formula & space group & theory & result \\
\hline
Ba4AgCuO6 & Cmcm & DFT-r2SCAN & bulk over shear modulus 2.19; longitudinal sound speed 4.53 km/s; transverse sound speed 2.41 km/s; mean sound speed 2.70 km/s; Debye temperature 308 K; minimum lattice thermal conductivity 0.77 W/(m K) \\
Ni15Cu4Ga & P4/mmm & DFT-r2SCAN & resistivity times mean free path along worst axis 12.4 ×10⁻¹⁶ Ω m²; spin polarisation of current 39 % \\
orthorhombic Yb2HfH8 & Imm2, No. 44 & r2SCAN shifted to the HSE06 gap & refractive index at 589 nm (along a) 4.19; refractive index at 589 nm (along b) 3.87; refractive index at 589 nm (along c) 3.91 \\
orthorhombic Cs2TiI4 & Fmmm, No. 69 & r2SCAN+U+rVV10 & mean electron mass 5.60 m_e \\
Cs2CoS2 & Ibam & r2SCAN+rVV10 & elastic constant (C11) 35.6 GPa; elastic constant (C12) 17.5 GPa; elastic constant (C13) 15.9 GPa; elastic constant (C22) 46.0 GPa; elastic constant (C23) 12.1 GPa; elastic constant (C33) 64.5 GPa \\
monoclinic SrCa2Sn4 & C2/c, No. 15 & DFT-r2SCAN & nearest neighbours (Sn–Sn) 2.92 Å; nearest neighbours (Ca–Sn) 3.21 Å; nearest neighbours (Sr–Sn) 3.41 Å \\
tetragonal BeAl2SiN4 & I-42m, No. 121 & DFT-r2SCAN & mean electron mass 0.38 m_e \\
tetragonal TlAcOBr2 & P4/nmm, No. 129 & r2SCAN+rVV10 & nearest neighbours (Ac–O) 2.48 Å; nearest neighbours (Tl–Br) 3.14 Å; nearest neighbours (Ac–Br) 3.41 Å \\
rhombohedral Li7N2I & R3m, No. 160 & DFT-r2SCAN & mean electron mass 0.35 m_e \\
tetragonal ScMnFeC2 & I-4m2, No. 119 & DFT-r2SCAN & reflectance (450 nm) 48 %; reflectance (550 nm) 50 %; reflectance (633 nm) 51 %; reflectance (650 nm) 52 % \\
triclinic BaAu2F12 & P1, No. 1 & r2SCAN+rVV10 & shear modulus 7.6 GPa; Young's modulus 20.2 GPa; Poisson ratio 0.34; density 5.65 g/cm³; hydrostatic bulk modulus 20.3 GPa; universal anisotropy index 2.7 \\
Ba2Ga3Al5 & Ibam & DFT-r2SCAN & mean interband ε2 from 800 to 2500 nm 29 \\